Benchmark for bcc K

### Bulk modulus
| source | value | notes |
|---|---|---|
| r2SCAN+D3(BJ) | 3.62 GPa | calculated |
| BEEF-vdW | 3.86 GPa | calculated |
| r2SCAN+D3 | 3.63 GPa | calculated |
| HSE06 | 3.52 GPa | calculated |
| PET-OMat-S (machine-learned potential) | 3.95 GPa | calculated |
| PBE+D3 | 4.18 GPa | calculated |
| GGA-PBEsol | 3.74 GPa | calculated |
| AM05 | 7.16 GPa | calculated |
| HSE06+D3 | 4.26 GPa | calculated |
| r2SCAN+rVV10 | 3.6 GPa | calculated |
| GGA-PBE | 3.63 GPa | calculated |
| LDA | 4.51 GPa | calculated |
| r²SCAN | 3.49 GPa | calculated |
| SevenNet-0 (machine-learned potential) | 2.07 GPa | calculated |
| expt. | 3.33 GPa | cubic, 298 K |

### Transverse speed of sound
| source | value | notes |
|---|---|---|
| vdW-DF3-opt2 | 1.18 km/s | calculated |
| PBE+D3(BJ) | 1.252 km/s | calculated |
| BEEF-vdW | 1.14 km/s | calculated |
| PET-OMat-S (machine-learned potential) | 1.371 km/s | calculated |
| GGA-PBE | 1.183 km/s | calculated |
| r²SCAN | 1.23 km/s | calculated |
| revPBE | 1.18 km/s | calculated |
| LDA | 1.2 km/s | calculated |
| vdW-DF-cx | 1.21 km/s | calculated |
| rev-vdW-DF2 | 1.12 km/s | calculated |
| r2SCAN+D4 | 1.23 km/s | calculated |
| r2SCAN+rVV10 | 1.23 km/s | calculated |
| AM05 | 1.732 km/s | calculated |
| GGA-PBEsol | 1.2 km/s | calculated |
| expt. | 1.12 km/s | cubic, 0 K |
| expt. | 1230 m/s, or 1.23 km/s | at 12 MHz |

### Band gap
| source | value | notes |
|---|---|---|
| optPBE-vdW | 0.00 eV | calculated |
| PBE+rVV10L | 0.00 eV | calculated |
| PBEsol+SOC | 0.00 eV | calculated |
| revPBE | 0.00 eV | calculated |
| r2SCAN+SOC | 0.00 eV | calculated |
| vdW-DF | 0.00 eV | calculated |
| GGA-PBEsol | 0.00 eV | calculated |
| r²SCAN | 0.00 eV | calculated |
| LDA | 0.00 eV | calculated |
| PW91 | 0.00 eV | calculated |
| HSE06 | 0.00 eV | calculated |
| TPSS | 0.00 eV | calculated |
| GGA-PBE | 0.00 eV | calculated |
| RPBE | 0.00 eV | calculated |
| expt. | 0 eV | bcc, a metal, no gap |